{"formula": "Bi7Al16NbSe32", "sg": "I4", "xc": "r²SCAN", "remark": "the magnetic order is undecided", "site magnetic moment (max.) [μB]": 1.37, "magnetisation μ_0M [T]": 0.02, "energy by which FM order is favored over the best competing order [meV per magnetic atom]": 0.0}
{"formula": "VRu15B24", "sg": "P3m1, No. 156", "xc": "r²SCAN", "remark": "the magnetic order is undecided", "site magnetic moment (max.) [μB]": 0.19, "magnetisation μ_0M [T]": 0.01, "unsigned degree of spin polarisation at E_F [%]": 2, "energy by which FM order is favored over the best competing order [meV per magnetic atom]": 0.0}
{"formula": "La3AuSi3", "sg": "C2/m", "xc": "r²SCAN", "remark": "the magnetic order is undecided", "site magnetic moment (max.) [μB]": 0.19, "magnetisation μ_0M [T]": 0.00, "unsigned degree of spin polarisation at E_F [%]": 0.00, "energy by which FM order is favored over the best competing order [meV per magnetic atom]": -3}
{"formula": "MnAl15Sb12As4", "sg": "R3m, No. 160", "xc": "r2SCAN+rVV10", "site magnetic moment (max.) [μB]": 4.03, "magnetisation μ_0M [T]": 0.05, "unsigned degree of spin polarisation at E_F [%]": 96, "energy by which FM order is favored over the best competing order [meV per magnetic atom]": 30}